Simulation summary

r2SCAN+SOC gives Heusler MgPd2Sb(1 1 0) surface (thickness t = 4.6 Å) a density of states within about 0.2 eV of the Fermi level of 0.433 states/eV per atom.
optB88-vdW gives the neutral Vac_{Sb} defect (6-fold site) in kagome KV3Sb5 (27-atom supercell) a density of states within about 0.4 eV of the Fermi level of 0.646 states/eV per atom.
GAM gives Ti4IrAu (#123) a density of states within about 0.2 eV of the Fermi level of 0.514 states/eV per atom.
DFT-r2SCAN gives the neutral V_{As} defect in Na4BaAs2 (#166) (28-atom supercell) a net spin moment of the cell of 1 μB and a largest spin moment on one atom of 0.037 μB.
AM05 predicts that BaZn2 (#74) (remark: doubtful: it includes the strain energy of another functional's geometry) has an energy of formation of -0.06 eV per atom.
DFT-HSE06 gives MgCdSTe(11-20) surface (#160) (thickness t = 4.3 Å) a mean distance to the nearest neighbour of 2.497 Å, a distance between the film's outermost nuclei of 3.083 Å and a shortest distance between two atoms of 2.366 Å.
DFT-HSE06 predicts that the (11-20) surface of Hf4SbAs2P (P-6m2) (3.8 Å film) has a calculated band gap of 0.00 eV.
DFT-r2SCAN gives the neutral Al_{Ni} defect in NiAl12 (#204) (52-atom supercell) a density of states within about 0.4 eV of the Fermi level of 0.354 states/eV per atom.
optPBE-vdW gives La2NiAl4Ge2 (#139) a density of states within about 0.4 eV of the Fermi level of 0.471 states/eV per atom.
AM05 predicts that Ag2AlTe3 (#9) has a density of states within about 0.4 eV of the Fermi level of 0.463 states/eV per atom.
MS1 predicts that NaH3O2 (#61) has a mean electron mass of 0.49 electron masses.
DFT-HSE06 gives V12MnAl3 (#47) a density of states within about 0.4 eV of the Fermi level of 0.817 states/eV per atom.
DFT-r2SCAN predicts that the neutral Si_{i} defect in Y3AuAl3Si2 (#157) (27-atom supercell) has a largest shift of a host atom of 0.954 Å.
r2SCAN+D3(BJ) gives OsHBrCl5 (#8) an energy of formation of -0.57 eV per atom.
DFT (LDA) predicts that a (100)-cut slab of Pt2AgZn2 (thickness ≈ 7 Å, indices referred to the ordered cell, Rh substituted for the outermost Pt) has a density of states within about 0.2 eV of the Fermi level of 0.799 states/eV per atom.
DFT-HSE06 gives LaPt2Ge(0 0 1) surface (#62) (thickness t = 8.8 Å) a calculated band gap of 0.00 eV.
DFT-PBEsol gives a neutral Sb-on-Mg antisite in MgCu2SbS4 (I-42m) (32-atom cell) a density of states within about 0.4 eV of the Fermi level of 0.323 states/eV per atom.
DFT-HSE06 predicts that the (11-20) surface of Li2ZrF6 (P-31m) (10.0 Å film) has an ionization potential of 9.74 eV.
DFT-r2SCAN predicts that W2Pt3Pd(1 1 0) surface (#25) (thickness t = 6.8 Å) has a density of states within about 0.2 eV of the Fermi level of 0.674 states/eV per atom.
r2SCAN+D3(BJ) gives a sheet of InGaSe2 (Pmma) (2 layers) a calculated band gap of 1.67 eV.
DFT-PBEsol predicts that Ga2Al2N3P (#160) has a density of states within about 0.2 eV of the Fermi level of 0.100 states/eV per atom, a shear modulus (Hill average) of 64.49 GPa, a Young's modulus (Hill average) of 168.0 GPa, an elastic constant C11 of 231.8 GPa, an elastic constant C12 of 72.00 GPa and an elastic constant C13 of 95.67 GPa.
DFT-HSE06 predicts that the neutral Si_{Ge} defect (site 5 of 7) in Ge7Si (#11) (64-atom supercell, Ge-rich conditions) (remark: doubtful: it includes the strain energy of another functional's geometry) has a defect formation energy of -0.12 eV.
r2SCAN+D4 gives the neutral V_{Se} defect (site 2 of 5) in Cd8S2Se5Te (#8) (supercell size: 32 atoms, reference: pure elements) (remark: doubtful: it includes the strain energy of another functional's geometry) a defect formation energy of 3.12 eV.
DFT-r2SCAN predicts that CaGaAl2(0 0 1) surface (#62) (thickness t = 16.9 Å) (remark: doubtful) has a density of states within about 0.2 eV of the Fermi level of 0.324 states/eV per atom.
AM05 gives SrCaAuAsO6 (#8) (remark: doubtful: it includes the strain energy of another functional's geometry) an energy of mixing from Sr2AuAsO6 and Ca2AuAsO6 in the C2/m structure of 8.459 meV/atom.
DFT-PBEsol gives Fe substituting for Ga in Nb2GaC MAX phase (P63/mmc) (12.5% Fe) a density of states within about 0.4 eV of the Fermi level of 0.426 states/eV per atom, a spin polarisation near the Fermi level of -2.94 % and a largest spin moment on one atom of 2.650 μB.
EAM (force field) predicts that Zr6FeCo5(0 1 0) surface (#65) (thickness t = 20.0 Å) has a surface energy of 2.01 J/m².
HLE17 predicts that RuPt2O6 (#162) has a calculated band gap of 0.00 eV.
optB88-vdW gives HfIr2In (#139) (remark: doubtful: it includes the strain energy of another functional's geometry) an energy of formation of -0.63 eV per atom.
r2SCAN+D3(BJ) predicts that the neutral Te_{i} defect in HfZrTa2Te8 (#164) (supercell size: 36 atoms, reference: pure elements) (remark: doubtful: the cells may differ in a second way, such as a distortion that only some of them made, so their differences needn't come from the stated change) has a defect formation energy of 1.71 eV.
OFR2 gives wolframite-type GaNbO4 a calculated band gap of 3.16 eV.
DFT (LDA) predicts that α-TiCu4(1 0 0) surface (thickness t = 5.8 Å) (remark: doubtful: it includes the strain energy of another functional's geometry) has a surface energy of 2.49 J/m².